LiNbO$_2$ (space group P6$_3$/mmc), (10$\bar{1}$0) in-plane biaxial strain of +1% by GGA-PBEsol => E$_{strain}$ 2.069 meV/atom, mean in-plane normal stress in the tension-positive convention 3.451 GPa
MgCdZn$_4$Te$_6$ (space group P3m1) by GGA-PBEsol => theoretical lowest direct band-gap energy E$_{dir}$ 0.951 eV
VTe$_2$ (space group P$\bar{3}$m1), sheared by +3.6% between the [1$\bar{1}$00] and [0001] axes by HSE06+D3(BJ) => mean density of states in a window of roughly ±0.2 eV centred on E$_F$ 0.387 states/eV per atom, near-E$_F$ spin polarization 44.83 %, maximum atom-resolved spin moment 1.827 μB, E$_{strain}$ 2.310 meV/atom, shear stress τ 0.827 GPa
YRu2Sb2 (space group I4/mmm) by HSEsol => volume per atom 20.2 Å³/atom
SrPdAuSi$_2$ (space group I$\bar{4}$m2), under uniaxial strain of -2.4% in the [110] direction by r²SCAN => volume per atom 19.0 Å³/atom
K2CdBr3Cl (space group Cm) by PET-OMAD-S (machine-learned potential) => ΔH$_f$ -1.50 eV per atom
BaLiCu$_2$ (space group R3m) by r²SCAN => volumetric mass density 4.886 g/cm3, average distance from each atom to its closest neighbor 2.674 Å, cell length a 4.349 Å, cell length c 16.89 Å, average Li-site bond length (6 nearest neighbors) 2.609 Å
MoGeSi (space group P4/mmm) by HSE => theoretical band gap 0.00 eV
Ca3As2P (space group P-62m), -1.5% uniaxial strain along [0001] by GGA-PBEsol (remark: without LO-TO splitting) => maximum zone-center phonon frequency (no LO-TO splitting) 395 cm-1
CuGaSi$_2$O$_6$ (space group R32) by SevenNet-0 (machine-learned potential) (remark: without LO-TO splitting) => maximum zone-center phonon frequency (no LO-TO splitting) 813 cm-1
Cd$_6$Se$_3$Te$_2$S (space group P31m) by HSE => theoretical band gap 1.48 eV
LiAgGa$_2$S$_4$ (space group I$\bar{4}$2m) by LDA (remark: without LO-TO splitting) => maximum zone-center phonon frequency (no LO-TO splitting) 453 cm-1